Calculated properties

With r²SCAN+rVV10, we obtain for C10H8Br2F2Sb2Ni (space group P-1) a density of states within about 0.4 eV of the Fermi level of 0.060 states/eV per atom, a spin polarisation near the Fermi level of -64.68 % and a largest spin moment on one atom of 1.147 μB.

With SevenNet-l3i5+D3(BJ) (machine-learned potential), we obtain for MnPdO4 (space group C2/m) a volume of 11.3 Å³/atom.

With hybrid DFT (HSE06), we obtain for ordered Ba1.5Ca0.5HfSe4 (space group P-3m1) a density of 5.088 g/cm³, a mean distance to the nearest neighbour of 2.648 Å, a lattice constant a of 7.607 Å, a lattice constant c of 9.383 Å and a mean distance from the Se site to its first shell of neighbours of 2.464 Å.

Calculations on SrOsFeO6 (space group P-31m) with DFT (r2SCAN) (remark: not the ground state; doubtful: it includes the strain energy of another functional's geometry) yield a formation energy of -1.64 eV/atom.

Calculations on AuInSTe (space group R3m) with DFT (r2SCAN) yield a volume of 29.5 Å³/atom.

With PET-OMat-S (machine-learned potential), we obtain for CdSnSTe (space group Pm) a volume of 29.4 Å³/atom.

With hybrid DFT (HSE06), we obtain for Zr2B3 (space group Cmcm) a volume of 11.4 Å³/atom.

Calculations on Ga2Al2NP3 (space group Cm) (+1% (100) biaxial strain) with TASK yield a hole mass (harmonic mean over directions) of 0.306 m_e.

Calculations on Ba5YO6 (space group C2/m) with MACE-MPA-0 (machine-learned potential) (remark: without LO-TO splitting) yield a highest zone-center phonon frequency of 331 cm-1.

Calculations on ZnIn2GeAs4 (space group I-42m) with DFT (r2SCAN) (remark: doubtful: the gap is so narrow that the bands may be inverted) yield a hole mass (harmonic mean over directions) of 0.052 m_e.

Calculations on Pb4CdS2Se3 (space group R-3m) (on the lattice of Pb4MgS2Se3) with HSE12s+SOC yield a theoretical band gap of 0.37 eV.

Calculations on ordered Cd0.5Hg0.5S0.5Se0.5 (space group P3m1) (-0.8% (0001) biaxial strain) with DFT (r2SCAN) yield a volume of 27.3 Å³/atom.

Calculations on MoCoPd2 (space group P4/mmm) with EAM (force field) yield a shear modulus (Hill average) of 36.06 GPa, a Young's modulus (Hill average) of 101.0 GPa, an elastic constant C11 of 181.3 GPa, an elastic constant C12 of 171.4 GPa, an elastic constant C13 of 152.7 GPa and an elastic constant C33 of 210.8 GPa.

Calculations on BaRuF6 (space group R-3m) with SevenNet-0 (machine-learned potential) yield a lowest optical phonon at the zone centre (negative if imaginary) of -54.52 cm⁻¹.

Calculations on Fe7Ni (space group P2/m) with HSE12s yield a density of states within about 0.2 eV of the Fermi level of 0.369 states/eV per atom, a spin polarisation near the Fermi level of -42.53 % and a largest spin moment on one atom of 3.074 μB.

With N12, we obtain for ordered Cu2CdGeSe0.5S0.5Te3 (space group Cm) (+1.5% (001) biaxial strain) a volume of 26.8 Å³/atom.